Simulation summary

Calculations on C12H13BrO3 [No. 4] with r²SCAN+rVV10 shifted to the HSE06 gap yield an onset of direct absorption at 1 per μm of 5.16 eV, a calculated onset above band gap of 0.00 eV, an onset of direct absorption at 10 per μm of 5.18 eV, a direct absorption at 589 nm of 0.00 per μm and an efficiency of an ideal solar cell 0.5 μm thick by direct absorption of 0.0 %.
With r²SCAN+rVV10, we obtain for CsLuCdTe3 [No. 63] a mean electron effective mass of 0.46 electron masses.